Computed values

Within ωB97M-V//PBE0-D3(BJ), the gas-phase reaction Zr(NiPr2)4 → Zr(NHiPr)(NiPr2)3 + propene (remark: not checked against measurements) is found to have an activation enthalpy at 298 K (one step) of 269.9 kJ/mol, a Gibbs energy of activation at 298 K and 1 bar (one step) of 272 kJ/mol, a Gibbs energy of activation at 500 K and 1 bar (one step) of 273 kJ/mol and a Gibbs energy of activation at 700 K and 1 bar (one step) of 274 kJ/mol. Within optB88-vdW//rev-vdW-DF2, the elementary step BBB* + * → B2* + B* on Al₃Ta(110) with Al termination (remark: the same calculation in rev-vdW-DF2 missed its lab check) is found to have an activation barrier from the adsorbed reactant of 1.65 eV. The 12 O atoms (those within 4 Å of the defect) at an O vacancy holding one H (charge -1; as H on metal; the missing O was bonded to 1 In and 2 Ga; nearest metals Ga at 1.9 Å, In at 2.0 Å, Ga at 2.7 Å, Zn at 3.1 Å and Zn at 3.3 Å) in non-crystalline In–Ga–Zn oxide with [In]:[Ga]:[Zn] = 2:1:1 was studied in r2SCAN (remark: not checked against measurements; a learned potential made the glass; it may ionize in a larger cell; metals trap two of the electrons, and in HSE06 such forms are almost never as stable as charge +1; without the cell's charged background, about 0.2 eV higher per unit of positive charge), where its mean initial-state O 1s binding-energy shift (relative to the same atoms without the defect) equals 0.00 eV. Within scalar-relativistic ωB97M-V, a pair of neutral N and Ne atoms in vacuum (lowest electronic state found, classical scattering by the repulsive part of the potential, by centre-of-mass energy) (remark: not checked against measurements) is found to have a momentum-transfer cross section (at 100 eV) of 1.43 Å², a momentum-transfer cross section (at 300 eV) of 0.767 Å², a momentum-transfer cross section (at 1000 eV) of 0.323 Å² and a momentum-transfer cross section (at 3000 eV) of 0.111 Å². Within LAK with a full core hole on r2SCAN geometries, an O atom (neighbours In at 2.10 Å (which has 5 O), In at 2.10 Å (5 O), In at 2.10 Å (5 O); 3.16 Å from the defect) at an O vacancy (charge +2; the missing O was bonded to 3 In; nearest metals In at 2.1 Å, In at 2.1 Å, In at 2.3 Å, In at 3.5 Å and In at 3.6 Å) in amorphous In2O3 (1 eV broadening, energy scale calibrated to ZnO's measured peak) (remark: not checked against measurements; a learned potential made the glass; includes a lasting rearrangement of the glass) is found to have a peak cross-section of the O K-edge absorption (1st of 3 peaks) of 1.26 Mb, a peak cross-section of the O K-edge absorption (2nd of 3 peaks) of 0.61 Mb and a peak cross-section of the O K-edge absorption (3rd of 3 peaks) of 0.37 Mb. Al_C in 4H-silicon carbide (4H polytype, hexagonal (h) C site, charge +1, 2 unpaired electrons) was studied in HSE06 (remark: its small supercell probably lowers the symmetry; from a small supercell, whose images affect the defect strongly), where its distance from Al to Si (the nearest Si) equals 2.19 Å, its stretching force constant between Al and Si (the nearest Si) equals 17.4 eV/Å², its distance from Al to Si (the 2nd to 4th nearest Si) equals 2.25 Å and its stretching force constant between Al and Si (the 2nd to 4th nearest Si) equals 12.1 eV/Å². Within r2SCAN+rVV10, m-phase (P21/c) ZrO₂ containing 6.25 at.% La on a cation basis and compensating V_O on 1.56% of the O sites, with La successively filling adjacent cation planes parallel to (001) of the polar phase (stress-free, Zr30La2O63 cell) is found to have a mean Born effective charge of La of 4.35 e, a mean Born effective charge of Zr of 5.28 e and a mean Born effective charge of O of -2.65 e. Within r2SCAN, oxygen vacancy near the a-HfO₂/a-SiO₂ interface (2.7 Å into the amorphous HfO2 from interface 1, at a site bonded to 3 Hf) (remark: one site in one model; includes a wider rearrangement of the stack; not converged with the cell's size; a lower structure may be missing; the same calculation in HSE06 missed its lab check) is found to have a transition level above valence band of amorphous HfO2 (+2/+1) of 3.29 eV. Within r2SCAN, an O atom (bonded to 2 Ga and 1 Zn; 3.10 Å from the defect) at interstitial H (charge +1; as a hydroxyl; nearest metals Zn at 2.4 Å, Zn at 2.4 Å, Ga at 2.7 Å, In at 2.9 Å and Zn at 3.4 Å) in low-density amorphous InGaZnO₄ (4.75 g/cm³) (remark: not checked against measurements; a learned potential made the glass; without the cell's charged background, about 0.2 eV higher per unit of positive charge; with the core hole its sign may differ) is found to have an initial-state O 1s binding-energy shift (relative to its element's mean in the defect-free film) of 0.57 eV and an initial-state O 1s binding-energy shift (relative to the same atom without the defect) of 0.12 eV. Within rev-vdW-DF2//r2SCAN+rVV10, the reaction Ge2H6(g) → GeH3* + GeH3* (dissociative adsorption) at neighbouring atoms of two dimers in one row (bare Si and bare Si) on otherwise H-covered Si(001)-2×1 (2.36 nm² cell) (remark: not checked against measurements) is found to have an adsorption energy before reaction (negative if bound) of -0.45 eV and a reaction energy (from the separated reactants to the product) of -2.71 eV. Within r2SCAN, N on O's site next to interstitial Ga in beta-Ga2O3 in C2/m (charge 0, on the O site with 3 Ga at 1.84 to 1.94 Å, atom: Ga with 3 O at 1.88 to 2.15 Å, 1 N at 1.93 Å and 1 Ga at 2.23 Å, part of the defect) is found to have a Bader charge of Ga (ground state) of 1.25 e. Within r2SCAN + Boltzmann transport with a constant mean free path, D022 Al₃Hf in I4/mmm (r2SCAN structure) (remark: not checked against measurements) is found to have a transverse orbital magnetoresistance Δρ/ρ (averaged over three axes, with field times mean free path at 100 T nm) of 0.59 %, a transverse orbital magnetoresistance Δρ/ρ (averaged over three axes, with field times mean free path at 1000 T nm) of 24 %, a longitudinal orbital magnetoresistance Δρ/ρ (averaged over three axes, with field times mean free path at 100 T nm) of 0.26 % and a longitudinal orbital magnetoresistance Δρ/ρ (averaged over three axes, with field times mean free path at 1000 T nm) of 9.2 %. Pt impurity in nickel monosilicide in Pnma (rich limits set by the pure elements or spontaneous vacancies, ignoring other compounds) was studied in optB86b-vdW on r2SCAN geometries (remark: not checked against measurements), where its equilibrium activation energy of diffusion as an interstitial, from its most stable site (Ni-rich) equals 3.38 eV and its equilibrium activation energy of diffusion as an interstitial, from its most stable site (Si-rich) equals 4.36 eV. Within transition-state theory on rev-vdW-DF2//r2SCAN+rVV10, the reaction RuO4 → RuO3* + O* at a full inhibitor layer of 1-hexyne (bound by BuCCH → C6H9* + ½ H2; 6.1 per nm²), less one molecule per cell, on Cu(111) (clean surface) (1.48 nm² cell, gas at 10 Pa) (remark: not checked against measurements; from a constrained structure, not a true saddle; with estimated vibrations) is found to have a Arrhenius activation energy of the reaction from the adsorbed state (250 °C) of 0.46 eV, a log10 of the rate constant of the reaction from the adsorbed state in s⁻¹ (250 °C) of 8.7, a log10 of the reverse rate constant in s⁻¹ (250 °C) of 12.5 and a log10 of the forward rate per site in s⁻¹, ignoring the reverse reaction (250 °C) of 4.3. Within rev-vdW-DF2, adsorbed H₂ on Mo(110) with preadsorbed F at 7.1 atoms/nm² (1.12 nm² cell) (remark: this method missed its lab check on clean surfaces; the layer rearranges into a higher form than its reference, and a lower one may exist) is found to have an adsorption energy (negative if bound) of -0.10 eV. Within rev-vdW-DF2, the reaction RhCl2* → RhCl* + Cl* on Al/Rh-terminated RhAl(110) (remark: this method missed its lab check) is found to have an activation barrier from the adsorbed reactant of 0.35 eV. Within r2SCAN+rVV10, a surface O atom (bonded to H and Si, and to Al of the adsorbate; donating an H bond to O; 0.1 Å above the adsorbate-free surface's top heavy atom) beside intact adsorbed AlEt3 on α-quartz SiO2(0001) with 9.7 geminal silanols per nm² (coverage 0.70 per nm²) is found to have a bond length O-H of 0.99 Å, a bond length O-Si of 1.67 Å, a bond length O-Al (to the adsorbate) of 1.98 Å and a hydrogen-bond length from H to its acceptor (donated to O) of 1.84 Å. Within binary-encounter-Bethe (BEB) theory on Hartree-Fock orbitals with an ωB97M-V threshold, gaseous NiHI (name: hydridoiodonickel) (remark: not checked against measurements; Hartree-Fock's electronic state may differ from DFT's) is found to have a peak total electron-impact ionization cross section of 9.08 Å² and an electron energy at the peak of the ionization cross section of 57 eV. The reaction O-H* + Ru(C6H6)(chd) → O-Ru(C6H6)(chd·H)* (Ru(C6H6)(chd) = (benzene)(1,3-cyclohexadiene)ruthenium) on amorphous TiO₂ with 4.1 OH/nm² (1.46 nm² cell) was studied in HSE06-D3(BJ)//r2SCAN+rVV10 (remark: r2SCAN+rVV10 missed its lab check on barriers; a lower path may exist; one patch of a glass that a learned potential made), where its activation barrier (from the adsorbed state) equals 0.52 eV and its transition-state energy (relative to the separated reactants) equals -0.79 eV. the gas-phase dissociative ionization e⁻ + Hf(NH2)2(NMe2)2 → Hf(NH2)2(NMe2)⁺ + NMe2 + 2 e⁻ was studied in PBE0-D3(BJ)//ωB97X-D3(BJ) (remark: not checked against measurements), where its thermochemical threshold energy at 0 K equals 9.47 eV. Tiᵢ in β-silicon nitride (charge +2, spin 1, about S6 symmetry) was studied in HSE06, where its net spin on all the N atoms equals 0.14 electrons, its net spin on all the Si atoms equals 0.09 electrons and its net spin on all the Ti atoms equals 1.76 electrons. The reaction Si2H6(g) → SiH3* + SiH3* (dissociative adsorption) at the two atoms of one dimer (bare Si and bare Si) on H-terminated Si(001)-(2×1) apart from the reaction site, with one As atom in the nearest equivalent top-layer site not bonded to the reaction site (no H on As, 2.36 nm² cell) was studied in HSE06-D3(BJ)//r2SCAN+rVV10 (remark: not checked against measurements), where its adsorption energy before reaction (negative if bound) equals -0.66 eV and its reaction energy (from the separated reactants to the product) equals -2.89 eV. Within r2SCAN + SOC + Boltzmann transport with a constant relaxation time, Ni₈Bi₈SI in P4 (r2SCAN structure) (remark: the same calculation in r2SCAN missed its lab check on Hall coefficients for a constant mean free path; a component's sign depends on the scattering that is assumed; so anisotropic that a polycrystal's value can lie far from the mean) is found to have an ordinary weak-field Hall coefficient at 295 K (negative if electron-like) (field along a) of -3.30 ×10⁻¹⁰ m³/C, an ordinary weak-field Hall coefficient at 295 K (negative if electron-like) (field along c) of -24.0 ×10⁻¹⁰ m³/C and an ordinary weak-field Hall coefficient at 295 K (negative if electron-like) (averaged over directions) of -10.2 ×10⁻¹⁰ m³/C. Within LDA on rescaled PBEsol geometries, the (557) rhodium surface in Fm3̄m (unreconstructed, vicinal to (111)) (remark: not checked against measurements) is found to have a surface energy of 2.86 J/m2. Within r2SCAN+rVV10, the reaction O-H* + HfCp2Cl2 → O-Hf(C5H5)Cl2* + CpH (HfCp2Cl2 = dichlorobis(cyclopentadienyl)hafnium) at a full inhibitor layer of acetylacetone (enol) (bound by Hacac + OH* → C5H7O2* + H2O; 3.3 per nm²) on amorphous HfO₂ with 6.7 OH/nm² (1.19 nm² cell) (remark: not checked against measurements; from a constrained structure, not a true saddle; one patch of a glass that a learned potential made) is found to have a transition-state energy (relative to the separated reactants) of 3.25 eV, an activation barrier (from the adsorbed state) of 3.93 eV and a shift of the transition-state energy by the inhibitor (inhibited less uninhibited surface, each at its best site) of 3.96 eV. the gas-phase reaction GeMe4 + H2O → GeMe3(OH) + CH4 was studied in transition-state theory on PBE0-D3(BJ) (remark: not checked against measurements; the barrier from the reactants' complex may be much higher), where its log10 of the rate per molecule in s⁻¹ under 100 Pa of the co-reactant (200 °C) equals -18.7, its log10 of the rate per molecule in s⁻¹ under 100 Pa of the co-reactant (300 °C) equals -14.8 and its log10 of the rate per molecule in s⁻¹ under 100 Pa of the co-reactant (400 °C) equals -12.1. An isolated 1.09 nm thick (110) slab of iridium in Fm3̄m (8 atomic layers, with 9.5 O atoms/nm² adsorbed in an ordered layer on the top face, 300 K, current along [1-10]) was studied in PBEsol on rescaled r2SCAN geometries (remark: not checked against measurements), where its ballistic conductance per width equals 19.7 G₀/nm, its ballistic conductance per cross-sectional area equals 1.41 ×10¹⁵ S/m², its ratio to the bulk's ballistic conductance per area equals 0.690 and its ratio to the bulk's conductivity (at the same constant relaxation time) equals 0.416. A C atom (bonded to H and 2 C) of intact adsorbed pyrrole on bare (0001) surface of α-Al₂O₃ (coverage 0.73 per nm²) was studied in HSE06 ΔSCF on r2SCAN+rVV10 geometries (remark: not checked against measurements), where its core-level C 1s binding-energy shift (relative to C bonded to H and 2 C in gaseous pyrrole) equals 0.10 eV. One impact of a neutral 4 eV Xe atom on adsorbate-free Pt(111) (incident at 45° from the normal, on a line that passes 0.70 Å from Pt at the top and 1.57 Å from Pt at the top, slab at 0 K, at the moment of the greatest force on the projectile) was studied in PBEsol on r2SCAN geometries (remark: not checked against measurements; one trajectory, not a mean), where its potential energy (relative to the slab at rest and the projectile far away) equals 1.31 eV. Within ωB97M-V/SMD//B3LYP-D4, the fifth transition state in the aqueous cleavage of the Si-N bond of Si(NHSiH3)2(NH2)-NH2 (a cluster model of silicon nitride) by water (helped by H3PO4) (3 further explicit waters, etchant at 1 mol/L, associative path; at this point: Si-O breaks) is found to have a Si-N Wiberg bond order (bond to the leaving group) of 0.50, an intrinsic atomic orbital charge on the central Si of 1.72 e and an intrinsic atomic orbital charge on the leaving N of -0.74 e. Within CCSD(T)//ωB97X-D3(BJ), the gas-phase dissociative electron attachment e⁻ + MoSF → MoS + F⁻ (remark: not checked against measurements; some of this molecule's thresholds have a large triples correction) is found to have a thermochemical threshold energy at 0 K of 2.36 eV. Within PBEsol (partly with r2SCAN force constants) + T-matrix and Boltzmann transport, K_C in diamond (carbon) (charge +1, 2 unpaired electrons, no free-carrier scattering, 1e20 defects/cm³) (remark: the same calculation in r2SCAN missed its lab check on dopants that give free carriers; leaves out scattering by the defect's spin or reorientation; from a small supercell, whose images affect the defect strongly; rough, as it relaxed to another structure than r2SCAN's; that move may be an artifact of one k-point; rough, as its distortion may be an artifact of one k-point) is found to have a lattice thermal conductivity at 300 K (with only the defect's mass change) of 834 W/(m K) and a lattice thermal conductivity at 300 K (with only the defect's force-constant change) of 590 W/(m K).